{"formula": "La2Pt4Ga3", "sg": "Cmce", "xc": "r2SCAN", "Fermi-surface variation of the superconducting energy gap Δ calculated with r2SCAN [%]": 41, "clean-limit coherence length (r2SCAN) [nm]": 36, "London magnetic penetration depth of the defect-free crystal from r2SCAN [nm]": 99, "r2SCAN-calculated λ × mean-squared phonon energy [meV²]": 95, "logarithmic moment ω_log of the Eliashberg spectral function at the r2SCAN level [meV]": 6.4}
{"formula": "Nd3MnBi5", "sg": "P63/mcm", "xc": "r²SCAN+rVV10, from the optical spectrum", "plasma frequency of the Drude term [eV]": 3.34}
{"formula": "LuSnSbO6", "sg": "P312", "xc": "PBEsol", "net spin moment [Bohr magnetons per atom]": 0.00}
{"formula": "NdPtGa₃", "sg": "#119", "xc": "r2SCAN", "V/N [Å^3/atom]": 18.9}